TiTaMnRu (F-43m) by r²SCAN → real part of the relative permittivity at 633 nm 24, imaginary part of the dielectric function at 633 nm 39
AgSe2 (Pnnm) by r²SCAN → real part of the relative permittivity at 633 nm 1.5, imaginary part of the dielectric function at 633 nm 2.6
Mg5Pt (Cmcm) by r²SCAN → real part of the relative permittivity at 633 nm -22, imaginary part of the dielectric function at 633 nm 12
Y2FeGa (P4/mmm) by r²SCAN → real part of the relative permittivity at 633 nm 7.3, imaginary part of the dielectric function at 633 nm 19
Cu5Sn (C2) by r²SCAN → real part of the relative permittivity at 633 nm -13, imaginary part of the dielectric function at 633 nm 8.6
V2CrSi (Ama2) by r²SCAN → real part of the relative permittivity at 633 nm 2.6, imaginary part of the dielectric function at 633 nm 37
Y3Mg2Ga (P-3m1) by r²SCAN → real part of the relative permittivity at 633 nm 1.4, imaginary part of the dielectric function at 633 nm 20
ScMgPdCu (F-43m) by r²SCAN → real part of the relative permittivity at 633 nm -5.4, imaginary part of the dielectric function at 633 nm 3.8
Mg2Pt9Bi (P4/mmm) by r²SCAN → real part of the relative permittivity at 633 nm -2.1, imaginary part of the dielectric function at 633 nm 37
YbBe13 (Fm-3c) by r²SCAN → real part of the relative permittivity at 633 nm -1.1, imaginary part of the dielectric function at 633 nm 21
Y8Ru3Au2 (Cmmm) by r²SCAN → real part of the relative permittivity at 633 nm 0.70, imaginary part of the dielectric function at 633 nm 17
La2Pd2GeSb (P-6m2) by r²SCAN → real part of the relative permittivity at 633 nm -0.94, imaginary part of the dielectric function at 633 nm 9.6
SrLa2Pt2 (P4/mbm) by r²SCAN → real part of the relative permittivity at 633 nm -4.8, imaginary part of the dielectric function at 633 nm 12
TaNi6Zn (P4/mmm) by r²SCAN → real part of the relative permittivity at 633 nm -13, imaginary part of the dielectric function at 633 nm 42
CaSnGe (P3m1) by r²SCAN → real part of the relative permittivity at 633 nm 23, imaginary part of the dielectric function at 633 nm 13
Zr3Ti (Imm2) by r²SCAN → real part of the relative permittivity at 633 nm -3.6, imaginary part of the dielectric function at 633 nm 30
Heusler ErPd2In by r²SCAN → real part of the relative permittivity at 633 nm -7.9, imaginary part of the dielectric function at 633 nm 4.8
BaIn2Sn4 (Cmmm) by r²SCAN → real part of the relative permittivity at 633 nm -11, imaginary part of the dielectric function at 633 nm 20
MgCoGa4 (Pmma) by r²SCAN → real part of the relative permittivity at 633 nm 7.4, imaginary part of the dielectric function at 633 nm 36
SrMgIn3 (I-4m2) by r²SCAN → real part of the relative permittivity at 633 nm 0.11, imaginary part of the dielectric function at 633 nm 30
Y3RuBr3 (P21/m) by r²SCAN+rVV10 → real part of the relative permittivity at 633 nm 10, imaginary part of the dielectric function at 633 nm 6.5
2H-niobium disulfide (P63/mmc) by r²SCAN+rVV10 → real part of the relative permittivity at 633 nm -0.56, imaginary part of the dielectric function at 633 nm 5.0
PdSnSe4 (P2/m) by r²SCAN+rVV10 → real part of the relative permittivity at 633 nm 2.5, imaginary part of the dielectric function at 633 nm 23
Ag2GaTeSe4 (P1) by r²SCAN+rVV10 → real part of the relative permittivity at 633 nm 13, imaginary part of the dielectric function at 633 nm 6.2
Cu2InF8 (I422) by r²SCAN → real part of the relative permittivity at 633 nm 3.1, imaginary part of the dielectric function at 633 nm 0.35
Ba3YMg4 (P4/mmm) by r²SCAN → real part of the relative permittivity at 633 nm -1.6, imaginary part of the dielectric function at 633 nm 11
VFeNiGa (F-43m) by r²SCAN → real part of the relative permittivity at 633 nm 7.0, imaginary part of the dielectric function at 633 nm 29
Fe3Rh4Ga (P4/mmm) by r²SCAN → real part of the relative permittivity at 633 nm 5.6, imaginary part of the dielectric function at 633 nm 28
Ba2Cu7Al12 (P-6) by r²SCAN → real part of the relative permittivity at 633 nm -7.6, imaginary part of the dielectric function at 633 nm 28
VPt5Ge (P4/mmm) by r²SCAN → real part of the relative permittivity at 633 nm 13, imaginary part of the dielectric function at 633 nm 37
SrAgGaGe2 (I-4m2) by r²SCAN → real part of the relative permittivity at 633 nm 6.8, imaginary part of the dielectric function at 633 nm 22
Yb3Cu6Sn5 (Immm) by r²SCAN → real part of the relative permittivity at 633 nm -3.2, imaginary part of the dielectric function at 633 nm 19